N_O in a-InGaZnO4, defect charge -1, nitride anion with one Zn–N bond of 1.88 Å and three In–N bonds of 2.10, 2.11 and 2.20 Å by r2SCAN (remark: a learned potential made the glass) => highest harmonic LVM wavenumber of the defect in a rigid host 680 cm⁻¹, Bader charge of that N -1.54 e